Simulation summary

DFT-r2SCAN gives neodymium magnesium titanate in P21/c (T = 300 K) a median free path (heat carriers) of 80 nm, a median speed (heat carriers) of 3.4 km/s and a median lifetime (heat carriers) of 20 ps.
DFT-r2SCAN predicts that Na3CaMg3AlF14 in R-3m (T = 300 K) has a median free path (heat carriers) of 6.4 nm, a median speed (heat carriers) of 3.3 km/s and a median lifetime (heat carriers) of 1.7 ps.
DFT-r2SCAN gives TiRuRhGa in F-43m (T = 600 K) a median free path (heat carriers) of 14 nm, a median speed (heat carriers) of 2.7 km/s and a median lifetime (heat carriers) of 6.0 ps.
r2SCAN+rVV10 gives Ga3AsTeSe2 in Cm (T = 600 K) a median free path (heat carriers) of 23 nm, a median speed (heat carriers) of 1.8 km/s and a median lifetime (heat carriers) of 12 ps.
DFT-r2SCAN gives ScAlTeO6 in P-31c (T = 300 K) a median free path (heat carriers) of 47 nm, a median speed (heat carriers) of 4.0 km/s and a median lifetime (heat carriers) of 11 ps.
DFT-r2SCAN predicts that MgSbAsO6 in P-31c (T = 300 K) has a median free path (heat carriers) of 47 nm, a median speed (heat carriers) of 3.7 km/s and a median lifetime (heat carriers) of 12 ps.
DFT-r2SCAN gives MgZrN2 in R-3m (at 600 K) a median free path (heat carriers) of 12 nm, a median speed (heat carriers) of 4.7 km/s and a median lifetime (heat carriers) of 2.3 ps.
DFT-r2SCAN gives half-Heusler zirconium nickel tin (T = 600 K) a median free path (heat carriers) of 22 nm, a median speed (heat carriers) of 2.8 km/s and a median lifetime (heat carriers) of 6.8 ps.
r2SCAN+rVV10 gives Sr3In2As4 in Pnnm (at 600 K) a median free path (heat carriers) of 14 nm, a median speed (heat carriers) of 2.0 km/s and a median lifetime (heat carriers) of 5.6 ps.
r2SCAN+rVV10 gives digallium pentatelluride in I4/m (T = 600 K) a median free path (heat carriers) of 27 nm, a median speed (heat carriers) of 1.6 km/s and a median lifetime (heat carriers) of 16 ps.
DFT-r2SCAN gives PdP2O6 in Pmna (T = 600 K) a median free path (heat carriers) of 19 nm, a median speed (heat carriers) of 2.8 km/s and a median lifetime (heat carriers) of 6.7 ps.
DFT-r2SCAN gives BaSn3O4 in P-62c (T = 600 K) a median free path (heat carriers) of 18 nm, a median speed (heat carriers) of 2.1 km/s and a median lifetime (heat carriers) of 8.9 ps.
DFT-r2SCAN gives Pd5Al3 in Pbam (T = 300 K) a median free path (heat carriers) of 11 nm, a median speed (heat carriers) of 2.2 km/s and a median lifetime (heat carriers) of 4.8 ps.
DFT-r2SCAN predicts that Ti2Fe3Sb2 in R3m (T = 300 K) has a median free path (heat carriers) of 38 nm, a median speed (heat carriers) of 2.9 km/s and a median lifetime (heat carriers) of 13 ps.
DFT-r2SCAN predicts that Ga3PSe3 in Pmn21 (T = 600 K) has a median free path (heat carriers) of 31 nm, a median speed (heat carriers) of 2.0 km/s and a median lifetime (heat carriers) of 15 ps.
r2SCAN+rVV10 predicts that RbSmS2 in R-3m (T = 300 K) has a median free path (heat carriers) of 25 nm, a median speed (heat carriers) of 2.1 km/s and a median lifetime (heat carriers) of 12 ps.
r2SCAN+U gives Sr2Mn2O5 in Pbam (T = 300 K) a median free path (heat carriers) of 20 nm, a median speed (heat carriers) of 3.4 km/s and a median lifetime (heat carriers) of 5.8 ps.
r2SCAN+rVV10 gives TiSe5 in Cmcm (T = 300 K) a median free path (heat carriers) of 20 nm, a median speed (heat carriers) of 2.0 km/s and a median lifetime (heat carriers) of 10 ps.
DFT-r2SCAN predicts that PdInTaO6 in P42nm (at 600 K) has a median free path (heat carriers) of 37 nm, a median speed (heat carriers) of 3.2 km/s and a median lifetime (heat carriers) of 11 ps.
r2SCAN+rVV10 predicts that Ba2InTiS5 in Cmc21 (T = 300 K) has a median free path (heat carriers) of 32 nm, a median speed (heat carriers) of 2.3 km/s and a median lifetime (heat carriers) of 10 ps.
r2SCAN+rVV10 predicts that Cs5Nb2S4Br9 in Immm (T = 300 K) has a median free path (heat carriers) of 9.9 nm, a median speed (heat carriers) of 1.2 km/s and a median lifetime (heat carriers) of 7.6 ps.
r2SCAN+rVV10 gives SrCa2As2 in P-3m1 (T = 600 K) a median free path (heat carriers) of 12 nm, a median speed (heat carriers) of 2.5 km/s and a median lifetime (heat carriers) of 4.3 ps.
r2SCAN+U predicts that CoPdTeO6 in P-31c (T = 300 K) has a median free path (heat carriers) of 58 nm, a median speed (heat carriers) of 3.2 km/s and a median lifetime (heat carriers) of 15 ps.
DFT-r2SCAN predicts that AgHg2GaS4 in I-42m (T = 300 K) has a median free path (heat carriers) of 3.1 nm, a median speed (heat carriers) of 1.1 km/s and a median lifetime (heat carriers) of 2.3 ps.
DFT-r2SCAN gives Y2CuP2O in C2/m (T = 600 K) a median free path (heat carriers) of 15 nm, a median speed (heat carriers) of 2.8 km/s and a median lifetime (heat carriers) of 4.1 ps.
r2SCAN+U predicts that Ca2BiMnO6 in Cmc21 (T = 300 K) has a median free path (heat carriers) of 22 nm, a median speed (heat carriers) of 2.5 km/s and a median lifetime (heat carriers) of 8.2 ps.
r2SCAN+rVV10 gives thallium bismuth telluride in R-3m (T = 300 K) a median free path (heat carriers) of 9.6 nm, a median speed (heat carriers) of 1.3 km/s and a median lifetime (heat carriers) of 6.9 ps.
r2SCAN+rVV10 predicts that AuAlTe in C2/m (T = 300 K) has a median free path (heat carriers) of 40 nm, a median speed (heat carriers) of 1.7 km/s and a median lifetime (heat carriers) of 22 ps.
r2SCAN+U predicts that MgFe(CO3)2 in P-1 (T = 600 K) has a median free path (heat carriers) of 6.9 nm, a median speed (heat carriers) of 3.5 km/s and a median lifetime (heat carriers) of 1.9 ps.
DFT-r2SCAN predicts that CuMg2V2O8 in P21/c (T = 600 K) has a median free path (heat carriers) of 14 nm, a median speed (heat carriers) of 3.6 km/s and a median lifetime (heat carriers) of 3.9 ps.
DFT-r2SCAN predicts that PtAg3 in Pm-3m (T = 300 K) has a median free path (heat carriers) of 5.6 nm, a median speed (heat carriers) of 1.8 km/s and a median lifetime (heat carriers) of 3.3 ps.
DFT-r2SCAN predicts that strontium hexaaluminate in P63mc (T = 600 K) has a median free path (heat carriers) of 6.1 nm, a median speed (heat carriers) of 4.4 km/s and a median lifetime (heat carriers) of 1.5 ps.